intermetallic Na<sub>4</sub>AuTl in Fmmm | DFT-r2SCAN | mean Bader charge (Na) 0.73 e | mean Bader charge (Au) -1.17 e | mean Bader charge (Tl) -1.74 e
Na2AgCrCl6 in P21/c | r2SCAN+U | mean Bader basin volume (Na) 9.7 Å³ | mean Bader basin volume (Ag) 19.0 Å³ | mean Bader basin volume (Cr) 9.3 Å³ | mean Bader basin volume (Cl) 28.6 Å³
C<sub>3</sub>H<sub>16</sub>N<sub>6</sub>O<sub>2</sub>S<sub>3</sub> in C2/c | DFT-HSE06 | calculated least direct gap 4.91 eV | calculated band gap with spin-orbit coupling 4.85 eV
intermetallic Mg<sub>2</sub>Cu<sub>2</sub>Ga in Immm | DFT-r2SCAN | absorption of a small sphere in water (400 to 700 nm) 17 μm²/μm³ | absorption of a small sphere in water (700 to 1350 nm) 2.9 μm²/μm³